Computed values

compound; space group; theory; result
ScHf2; Fd-3m, No. 227; DFT (PBE); E_form 0.34 eV per atom
BeTiN2; P3m1, No. 156; r2SCAN meta-GGA; volume 8.8 Å³/atom